Calculated properties

Calculations on the second transition state for Ga–O bond breaking in Ga2O3 wet etching by aqueous F⁻ (cluster model GaCl2(H2O)-OGa(OH)2(H2O)) (3 further explicit waters, etchant at 1 mol/L, a path on which the metal first binds the new group; at this point: Ga-O breaks) with ωB97M-V/SMD//B3LYP-D4 yield a bond order (Wiberg) of the Ga–O linkage to the departing fragment of 0.14, an intrinsic atomic orbital (IAO) charge on the Ga center of 1.08 e and an IAO partial charge of the leaving oxygen atom of -0.83 e.